compound; space group; functional; result
La2Cu3Zn6; P-62m, #189; r²SCAN; "zz component of the La electric-field-gradient tensor in its principal axis system 4.45 ×10²¹ V/m²; quadrupole asymmetry parameter for lanthanum 0.00; magnitude of the La quadrupole coupling constant 22.1 MHz; max. NQR freq. (La) 4.74 MHz; zz component of the Cu electric-field-gradient tensor in its principal axis system 4.89 ×10²¹ V/m²; quadrupole asymmetry parameter for copper 0.06"
LaPdGa2Ge; Imm2, #44; r²SCAN; "zz component of the La electric-field-gradient tensor in its principal axis system 1.85 ×10²¹ V/m²; quadrupole asymmetry parameter for lanthanum 0.68; magnitude of the La quadrupole coupling constant 9.24 MHz; max. NQR freq. (La) 1.88 MHz; zz component of the Pd electric-field-gradient tensor in its principal axis system -5.07 ×10²¹ V/m²; quadrupole asymmetry parameter for palladium 0.37"